At the HSE06 with spin–orbit coupling level, Cu2ZnGeTe2S2 [C2] shows a 600 K conductivity-to-relaxation-time ratio (undoped) of 0.00058 ×10¹⁸ per Ω m s and a 900 K conductivity-to-relaxation-time ratio (undoped) of 0.024 ×10¹⁸ per Ω m s. At the HSE06 with spin–orbit coupling level, BaMg2Si2 [I4/mmm] shows a σa/τ (undoped, 300 K) of 88 ×10¹⁸ per Ω m s, a σa/τ (undoped, 600 K) of 91 ×10¹⁸ per Ω m s, a σa/τ (undoped, 900 K) of 95 ×10¹⁸ per Ω m s, a σcc/τ at zero doping and T = 300 K of 51 ×10¹⁸ per Ω m s, a σcc/τ at zero doping and T = 600 K of 54 ×10¹⁸ per Ω m s and a σcc/τ at zero doping and T = 900 K of 61 ×10¹⁸ per Ω m s.